Calculated properties

wurtzite GaN in P63mc, F on N's site next to interstitial H, charge +1, C1 symmetry, local vibrational mode: the highest of 4; r2SCAN; mode kinetic energy fraction on the defect H: 0.99; angle between the c axis and the displacement of the defect H atom: 86 °
c-Si, complex of an interstitial H atom and a substitutional C atom, charge -1, C3v symmetry, local vibrational mode: the 3rd highest of 4, 2-fold degenerate; r2SCAN; mode kinetic energy fraction on the defect C: 0.71; mode KE fraction on one Si at 1.95 Å from defect C (higher of 2 values): 0.08; lesser of the fractional contributions to the mode kinetic energy from the 2 Si neighbours 1.95 Å away from the C of the defect: 0.08; kinetic energy fraction of the mode localized on a Si neighbor at 1.96 Å from the defect C: 0.07; mode kinetic energy fraction on the defect H: 0.06
InGaZnO4 in P2/m, complex of an interstitial H atom and Mg at the Zn position, Ga and Zn ordered in rows, charge +1, C1 symmetry, local vibrational mode: the 2nd highest of 3, a bend or wag of H across its bond to O; r2SCAN; mode kinetic energy fraction on the defect H: 0.89; modal KE fraction (O neighbour, 0.97 Å from defect H): 0.06
alpha-quartz SiO2 in P3221, B on Si's site next to interstitial H, charge 0, C1 symmetry, local vibrational mode: the 6th highest of 7, in a phonon gap; r2SCAN; normalised kinetic energy distribution (KED) weight of the Si atom contributing 3rd most to the mode out of 3 nearby: 0.07; modal KE fraction (O neighbour, 1.37 Å from defect B): 0.04
monoclinic HfO2 in P21/c, B on Hf's site, charge 0, C1 symmetry, local vibrational mode: the highest of 3, mainly a stretch of O-B; r2SCAN; mode kinetic energy fraction on the defect B: 0.74; modal KE fraction (O neighbour, 1.36 Å from defect B): 0.18; modal KE fraction (O neighbour, 1.38 Å from defect B): 0.05
4H-SiC, complex of an interstitial H atom and a C interstitial, 4H polytype, charge +1, Cs symmetry, local vibrational mode: the highest of 6, mainly a stretch of C-H; r2SCAN; mode kinetic energy fraction on the defect H: 0.93; mode kinetic energy fraction on the defect C: 0.07; angle between the c axis and the displacement of the defect H atom: 42 °
HfZrO4 in Pc, Al on Hf's site next to interstitial H, polar orthorhombic phase, Hf and Zr in alternate (001) planes, charge -2, C1 symmetry, local vibrational mode: the 2nd highest of 3; r2SCAN; mode kinetic energy fraction on the defect H: 0.93; modal KE fraction (O neighbour, 2.25 Å from defect H): 0.03; modal KE fraction (O neighbour, 2.27 Å from defect H): 0.02
2H-MoS2, N at the S position, 2H polytype, at the measured lattice, charge 0, C3v symmetry, local vibrational mode: the highest of 3; r2SCAN; mode kinetic energy fraction on the defect N: 0.87; mode KE fraction on one Mo at 2.00 Å from defect N (higher of 2 values): 0.03; lesser of the fractional contributions to the mode kinetic energy from the 2 Mo neighbours 2.00 Å away from the N of the defect: 0.03; kinetic energy fraction of the mode localized on a Mo neighbor at 2.01 Å from the defect N: 0.03; angle between the c axis and the displacement of the defect N atom: 2 °
β-Si3N4 in P63/m, antisite N on the Si sublattice, charge +2, Cs symmetry, local vibrational mode: the highest of 4; r2SCAN; mode kinetic energy fraction on the defect N: 0.58; normalised kinetic energy distribution (KED) weight in the mode for a neighbouring N atom 1.35 Å away from the defect's N: 0.16; normalised kinetic energy distribution (KED) weight in the mode for a neighbouring N atom 1.36 Å away from the defect's N: 0.05; normalised kinetic energy distribution (KED) weight in the mode for a neighbouring N atom 1.37 Å away from the defect's N: 0.05; angle between the c axis and the displacement of the defect N atom: 89 °
bixbyite In2O3 in Ia-3, complex of C at the O position and C at the O position, charge +2, C2 symmetry, local vibrational mode: the only one, mainly a stretch of C-C; r2SCAN; KE(C)/KE(mode) for one of the defect's two C atoms: 0.50; modal KE fraction on the other defect C: 0.50; angular deviation from ⟨110⟩ of the motion of the other atom of the defect's carbon pair: 21 °
alpha-Al2O3, complex of C at the O position and C at the O position, charge +2, C1 symmetry, local vibrational mode: the only one, mainly a stretch of C-C; r2SCAN; modal KE fraction on the other defect C: 0.50; KE(C)/KE(mode) for one of the defect's two C atoms: 0.50; vibration angle from the c-axis for the other defect C atom: 36 °
beta-Ga2O3, complex of an interstitial H atom and Si at the Ga position, charge 0, at a 4-fold site of Ga, C1 symmetry, local vibrational mode: the 4th highest of 5, mainly a stretch of O-Si; r2SCAN (remark: may lie within the host's longitudinal optical band); mode kinetic energy fraction on O at 1.70 Å from the defect Si atom (higher value of 2 such neighbors): 0.55; mode kinetic energy fraction on the defect Si: 0.25; fraction of the mode's kinetic energy on an O atom 1.70 Å from the defect's Si (smaller fraction of 2 such atoms): 0.04
diamond-cubic Ge in Fd-3m, N on Ge's site next to Si on Ge's site, at the measured lattice, charge +1, C3v symmetry, local vibrational mode: the highest of 4, shared by the defect's N and Si; r2SCAN; mode kinetic energy fraction on the defect N: 0.75; mode kinetic energy fraction on the defect Si: 0.23; angle of the mode eigenvector to a ⟨111⟩ axis at the defect's nitrogen atom: 0 °
B4 ZnO, C at the O position, charge 0, Cs symmetry, local vibrational mode: the only one; r2SCAN (remark: may lie within the host's longitudinal optical band); mode kinetic energy fraction on the defect C: 0.83; mode KE fraction on one Zn at 1.99 Å from defect C (higher of 2 values): 0.02; lesser of the fractional contributions to the mode kinetic energy from the 2 Zn neighbours 1.99 Å away from the C of the defect: 0.02; angle between the c axis and the displacement of the defect C atom: 60 °
diamond (C), complex of an interstitial H atom and a substitutional N atom, charge 0, C3v symmetry, local vibrational mode: the highest of 2, mainly a stretch of C-H; r2SCAN; mode kinetic energy fraction on the defect H: 0.94; kinetic energy fraction of the mode localized on a C neighbor at 1.04 Å from the defect H: 0.06; angle of the mode eigenvector to a ⟨111⟩ axis at the defect's hydrogen atom: 0 °
monoclinic ZrO2, complex of an interstitial H atom and Sc at the Zr position, charge 0, C1 symmetry, local vibrational mode: the highest of 3, mainly a stretch of O-H; r2SCAN; mode kinetic energy fraction on the defect H: 0.94; modal KE fraction (O neighbour, 0.98 Å from defect H): 0.06